DFT results

substitutional Sc at the Al site 4.4 Å below the Al/Ir-terminated IrAl(110) surface by rev-vdW-DF2 -> perpendicular height of scandium measured from the outermost atoms of the clean surface -4.35 Å, Δr(Sc) relative to the lattice site 0.04 Å, closest scandium–iridium contact distance 2.63 Å, closest scandium–aluminum contact distance 2.98 Å, Sc Bader charge 1.46 e, maximum displacement of the host atoms 0.12 Å
Sc in place of one Cu atom 1.2 Å below the Cu(110) surface by rev-vdW-DF2 -> perpendicular height of scandium measured from the outermost atoms of the clean surface -0.85 Å, Δr(Sc) relative to the lattice site 0.31 Å, closest scandium–copper contact distance 2.59 Å, Sc Bader charge 1.39 e, maximum displacement of the host atoms 0.29 Å